crystal & case & method & remark & result \\
\hline
bare RuAl(110) & surface Ru atom (bonded to 6 Al and 4 Ru, and to Zn of the adsorbate; 0.1 Å above the adsorbate-free surface's top heavy atom; one of 2 alike) beside intact adsorbed ZnMe2, coverage 1.00 per nm² & RPBE ΔSCF on r²SCAN+rVV10 geometries & its lab check passed, but had no case like this; at best metastable, as a reacted form is lower & ΔE_B(Ru 3d5/2) relative to the substrate line 0.11 eV \\
Ru(0001), with a quarter layer of O in hcp hollows (2×2) & Ru atom (in C5H5Ru; bonded to 5 C, and to O and Ru of the surface) of the adsorbed product of the step RuCp2 → Ru(C5H5)* + C5H5*, coverage 0.99 per nm² & RPBE ΔSCF on r²SCAN+rVV10 geometries & not checked against measurements; the product may have lower forms; less sure for a transition metal in a compound & core-level Ru 3d5/2 binding-energy shift (relative to Ru bonded to 10 C in gaseous RuCp2, after adding the adsorbate-free surface's work function) -0.94 eV \\